DFT results

* Sr2ZrSnO6 (space group P4/mmm): r2SCAN meta-GGA calculated electronic band gap 3.42 eV
* Ti2ReRu (space group Fm-3m): DFT (PBE) calculated electronic band gap 0.00 eV
* VCoNiSi6 (100) (space group I4mm), 7.2 Å film: DFT (PBE) calculated electronic band gap 0.00 eV
* Al2O3 (space group R-3), (11-20) surface, 7.2 Å film: r2SCAN+D4 calculated electronic band gap 4.28 eV; vs observed: bulk Al2O3 (α, R-3c): band gap 8.7 eV (single crystal)
* antifluorite Li2Se (space group Fm-3m), (111) surface, 13.7 Å film: PBE0@PBE calculated electronic band gap 4.73 eV
* In2NP, film with its surfaces parallel to the (100) planes, about 8 Å thick (on the ordered crystal's own axes): HSEsol calculated electronic band gap 1.60 eV
* Ga3Al3As3Bi2Sb (space group Cm), (010) surface, 19.2 Å film: DFT-LDA calculated electronic band gap 0.30 eV
* InGaAlAs3 (space group Imm2): HSE06@PBE calculated electronic band gap 1.19 eV